Simulation summary

Q: What does PBEsol against the same mixture give for LuAl₂Si₂ [#164] (compare: mixture)?
A: The PBEsol decomposition energy ΔE_decomp (compound minus competing-phase mixture) is 46 meV per atom.

Q: What does r2SCAN give for LaBeSi [#194]?
A: The volume is 20.5 A^3/atom.

Task: estimate the HSE06 result for Tl₂PbHfS₄ [#15].
Answer: calculated smallest direct gap 2.34 eV

Q: What does r2SCAN give for BaPd₂Si₂ [#139]?
A: The hyperbolic bandwidth is 0.00 eV, the chroma C* is 21, the CIELAB L* is 83, the CIE a* is -2, the b* (yellowness/blueness) is 21 and the minimum ħω_p over polarizations is 3.77 eV.